First-principles data

interstitial H near the interface of pseudomorphic Si0.5Ge0.5 on Si(001), 6.8 Å into the Si from interface 1, bonded to 2 Si at charge +1, bonded to 1 Si at charge -1
functional: HSE06 hybrid DFT
remark: one site in one model
net spin polarization N↑ − N↓ in charge state +1: 0.00 Bohr magnetons
distance from the H atom to its nearest bonded neighbor, Si, in the +1 charge state: 1.585 angstrom
intrinsic atomic orbital charge, H atom, q = +1: -0.14 e

near-interface P_Si defect on a Si DB site (three N neighbors) in the SiO2/Si3N4 stack, 6.8 Å into the a-Si3N4 from interface 1
functional: HSE06 hybrid DFT
remark: one site in one model
net spin polarization N↑ − N↓ in charge state -2: 0.00 Bohr magnetons
distance from the P atom to its nearest bonded neighbor, N, in the -2 charge state: 1.767 angstrom
intrinsic atomic orbital charge, P atom, q = -2: 0.33 e

Si vacancy near the interface of SiO2 on 4H-SiC(11-20), 6.8 Å past interface 2 into 4H-SiC, position bonded to 4 carbon atoms
functional: HSE06 hybrid DFT
remark: one site in one model; the defect moves or rebonds away from this site
net spin polarization N↑ − N↓ in charge state +2: 0.00 Bohr magnetons
shortest distance between C atoms on opposite sides of the vacancy, charge state +2: 1.51 angstrom

O vacancy with added S near the amorphous Al2O3/amorphous InGaZn4O7 interface, 0.1 Å into the a-Al2O3 from interface 1
functional: HSE06 hybrid DFT
remark: one site in one model; the defect moves or rebonds away from this site; its depth differs with its charge
net spin polarization N↑ − N↓ in charge state +4: 0.00 Bohr magnetons
distance from the S atom to its nearest bonded neighbor, O, in the +4 charge state: 1.602 angstrom
intrinsic atomic orbital charge, S atom, q = +4: 0.73 e

yttrium atom replacing tungsten in a free-standing 2H-WS2 monolayer
functional: HSE06 hybrid DFT
remark: such sites, shapes and spins missed their lab check
net magnetic moment from spin at q = +1: 2 Bohr magnetons
Y–S bond length to the nearest neighbor (q = +1): 2.61 angstrom
Bader (QTAIM) charge of the Y atom, q = +1: 1.80 e
net magnetic moment from spin at q = 0: 1 Bohr magnetons
Y–S bond length to the nearest neighbor (q = 0): 2.61 angstrom
Bader (QTAIM) charge of the Y atom, q = 0: 1.78 e

an O vacancy near the interface of amorphous SiO2 on amorphous InGaZnO4 (model 2), 0.5 Å into the amorphous SiO2 from interface 2, at a site bonded to 1 Si + 2 Zn
functional: HSE06 hybrid DFT
remark: one site in one model
net spin polarization N↑ − N↓ in charge state +1: 1 Bohr magnetons
shortest distance between Zn atoms on opposite sides of the vacancy, charge state +1: 3.48 angstrom
largest atomic Hirshfeld spin population, on Si, charge state +1: 0.55 Bohr magnetons

hydrogen-decorated oxygen vacancy close to the a-Al2O3/bixbyite-In2O3(001) interface, 5.2 Å into the a-Al2O3 from interface 1
functional: HSE06 hybrid DFT
remark: one site in one model; the passivant doesn't stay bonded at the defect
net spin polarization N↑ − N↓ in charge state +2: 1 Bohr magnetons
intrinsic atomic orbital charge, H atom, q = +2: 0.06 e
largest atomic Hirshfeld spin population, on H, charge state +2: 0.45 Bohr magnetons

SiO2 on Si(001) (model 2), Si dangling bond (backed by three Si, a centre of the Pb family) near the interface, 1.3 Å into the Si from interface 2
functional: HSE06 hybrid DFT
remark: one site in one model
net spin polarization N↑ − N↓ in charge state +1: 0.00 Bohr magnetons
shortest bond distance from the Si atom, to a neighboring Si, charge state +1: 2.271 angstrom
intrinsic atomic orbital charge, Si atom, q = +1: 0.20 e

interstitial H near the interface of amorphous Al2O3 on amorphous InGa3Zn2O8, 4.1 Å into the amorphous Al2O3 from interface 2, bonded to 1 O at charge +1, bonded to 2 Al at charge -1
functional: HSE06 hybrid DFT
remark: one site in one model
net spin polarization N↑ − N↓ in charge state +1: 0.00 Bohr magnetons
distance from the H atom to its nearest bonded neighbor, O, in the +1 charge state: 0.967 angstrom
intrinsic atomic orbital charge, H atom, q = +1: 0.43 e

isolated Mg atom dissolved interstitially in an amorphous Si-rich SiN:H dielectric (H atomic fraction 13%), q = +2, ensemble mean over amorphous models, lowest-energy site in each
functional: r2SCAN meta-GGA
remark: the glass is a bond-switching model
total magnetization: 0 Bohr magnetons

Re_Mo–H_ad complex in free-standing monolayer 2H-MoTe2
functional: HSE06 hybrid DFT
remark: the same atoms are lower as another defect; such sites, shapes and spins missed their lab check
net magnetic moment from spin at q = +1: 1 Bohr magnetons
Re–Te bond length to the nearest neighbor (q = +1): 2.65 angstrom
Bader (QTAIM) charge of the Re atom, q = +1: 0.17 e
H–Mo bond length to the nearest neighbor (q = +1): 1.73 angstrom
out-of-plane height of H above the monolayer's outer atomic plane in the +1 charge state: 0.03 angstrom
Bader (QTAIM) charge of the H atom, q = +1: -0.22 e

V_O with 2 added F near the a-Al2O3/a-InGaZnO4 interface, 2.0 Å into the a-Al2O3 from interface 1
functional: HSE06 hybrid DFT
remark: one site in one model
net spin polarization N↑ − N↓ in charge state 0: 0.00 Bohr magnetons

an O vacancy with added F near the interface of amorphous HfO2 on amorphous In3GaZn2O8, 0.1 Å into the amorphous HfO2 from interface 1
functional: HSE06 hybrid DFT
remark: one site in one model
net spin polarization N↑ − N↓ in charge state +1: 0.00 Bohr magnetons
distance from the F atom to its nearest bonded neighbor, Zn, in the +1 charge state: 2.066 angstrom
intrinsic atomic orbital charge, F atom, q = +1: -0.60 e

interstitial H in the near-interface region of the Al2O3/GaN(0001) system, 0.8 Å from interface 2 toward the GaN bulk, N-polar GaN(000-1) in contact with Al2O3, +1 charge state bonded to 1 N, -1 charge state bonded to 3 Al
functional: HSE06 hybrid DFT
remark: one site in one model
net spin polarization N↑ − N↓ in charge state +1: 0.00 Bohr magnetons
distance from the H atom to its nearest bonded neighbor, N, in the +1 charge state: 1 angstrom
intrinsic atomic orbital charge, H atom, q = +1: 0.25 e

O vacancy with added N near the amorphous HfO2/amorphous InGaZn4O7 interface, 1.0 Å into the a-HfO2 from interface 1
functional: HSE06 hybrid DFT
remark: one site in one model
net spin polarization N↑ − N↓ in charge state +2: 1 Bohr magnetons
distance from the N atom to its nearest bonded neighbor, O, in the +2 charge state: 1.347 angstrom
intrinsic atomic orbital charge, N atom, q = +2: -0.51 e
largest atomic Hirshfeld spin population, on N, charge state +2: 0.60 Bohr magnetons

an adatom of B on free-standing monolayer 2H-MoS2
functional: HSE06 hybrid DFT
remark: the same atoms are lower as another defect; such sites, shapes and spins missed their lab check
net magnetic moment from spin at q = -1: 2 Bohr magnetons
B–S bond length to the nearest neighbor (q = -1): 1.85 angstrom
out-of-plane height of B above the monolayer's outer atomic plane in the -1 charge state: 0.07 angstrom
Bader (QTAIM) charge of the B atom, q = -1: 1.22 e

regular As-As bond with added F near the interface of Al2O3 on As-terminated In0.5Ga0.5As(001), distance from interface 1 1.2 Å, within In0.5Ga0.5As, upper (001) face ending in As and adjoining Al2O3
functional: HSE06 hybrid DFT
remark: one site in one model; the passivant doesn't stay bonded at the defect
net spin polarization N↑ − N↓ in charge state 0: 1 Bohr magnetons
distance from the F atom to its nearest bonded neighbor, Al, in the 0 charge state: 1.812 angstrom
intrinsic atomic orbital charge, F atom, q = 0: -0.51 e
largest atomic Hirshfeld spin population, on As, charge state 0: 0.63 Bohr magnetons

substitutional As on the Se site in freestanding InSe monolayer
functional: HSE06 hybrid DFT
remark: such sites, shapes and spins missed their lab check
net magnetic moment from spin at q = +1: 0.0 Bohr magnetons
As–In bond length to the nearest neighbor (q = +1): 2.59 angstrom
Bader (QTAIM) charge of the As atom, q = +1: -0.53 e
net magnetic moment from spin at q = 0: 1 Bohr magnetons
As–In bond length to the nearest neighbor (q = 0): 2.61 angstrom
Bader (QTAIM) charge of the As atom, q = 0: -0.59 e

lone S atom on a substrate-free pristine SiO2 bilayer with a hexagonal lattice, position: landing site
functional: rev-vdW-DF2 on r²SCAN+rVV10 geometries
total spin moment M_s: 2 Bohr magnetons